Calculated properties

With vdW-DF3-opt1, we obtain for Ti2Re2S7Te in Pm an average DOS within approximately ±0.4 eV of the Fermi level of 0.317 states/eV per atom.

Measurements on O4 Si1 Zr1 (phase not stated) find a formation enthalpy of -3.4959 eV/atom (298 K). Calculations on O4 Si1 Zr1 in Cmmm, orthorhombic with GGA-PBEsol yield an E_form of -3.0 eV atom⁻¹.

Calculations on Li4 S1 Se3 Te4 Y4 in Pm, monoclinic with PET-MAD-S 1.6 (machine-learned potential) yield an incompressibility of 48 GPa.

Calculations on Cr1 Zn3 in I4/mmm, tetragonal (alternating spin-up and spin-down (001) planes) with r²SCAN yield an average DOS within approximately ±0.4 eV of the Fermi level of 0.487 states/eV per atom, a maximum spin magnetic moment on a single atom of 3.550 μB and a ΔE vs. ferromagnetic start of 103.8 meV per Cr atom.

With GGA-PBEsol, we obtain for C2 Mn6 O1 in P-42_1m, tetragonal an E_form of -0.2 eV atom⁻¹.

In the lab, BaTiO3 (tetragonal perovskite) shows a band gap of 3.2 eV (approximate value). With HSE, we obtain for orthorhombic perovskite BaTiO3 a calculated band gap of 3.9 eV.

Calculations on LuMn2Si2 in I4/mmm with SCAN+rVV10 yield a net magnetization of 0.9 μ_B/atom.

Calculations on CaIn2Sb in P4/mmm (at 3 GPa) with r2SCAN+rVV10+SOC yield a V/N of 25 Å^3/atom.

With BLYP, we obtain for Au1 Ir3 Y4 in P4/mmm, tetragonal (under uniaxial strain of +3% in the [100] direction) an average DOS within approximately ±0.2 eV of the Fermi level of 0.480 states/eV per atom.

Calculations on Mg3 S4 Se1 Sr3 Te1 in C2, monoclinic with HSE yield a calculated band gap of 2.7 eV.

Calculations on As3 In4 N1 in P3m1, trigonal (under uniaxial strain of +1% in the [0001] direction) with SevenNet-l3i5 (machine-learned potential) yield an E(ε) − E(0) of 0.723 meV atom⁻¹ and a uniaxial stress σ (positive in tension) of 0.906 GPa.

With MACE-MPA-0 (machine-learned potential), we obtain for Cu2 Ir4 Ti1 Zr1 in P4/mmm, tetragonal ((100) plane strained biaxially by -1%) an E(ε) − E(0) of 3.431 meV atom⁻¹ and a direction-averaged in-plane stress σ_ip (positive for tension) of -3.829 GPa.